MnBi2Se2Te2 (space group No. 166) was studied in SevenNet-l3i5+D3(BJ) (machine-learned potential) (remark: without LO-TO splitting), where its highest zone-center phonon equals 164 cm-1. Within PBEsol, MgSnAs2 (space group No. 160) (remark: without LO-TO splitting) is found to have a highest zone-center phonon of 324 cm-1.